Computed values

amorphous Si27Sb8As7Se58 was studied in r2SCAN with HSE06's shift (remark: a learned potential made the glass), where its index of refraction (n) for 1550 nm light equals 2.407.